Calculated properties

Formula & System & Theory & Remark & Adsorption energy, negative when adsorption is favourable [eV] \\
\hline
O2 adsorbed on 4H-SiC(0001), with one OH on each top Si atom & coverage 1.02 per nm², intact & HSE06-D3//r2SCAN+rVV10 & not checked against measurements; an idealized termination & -0.09 \\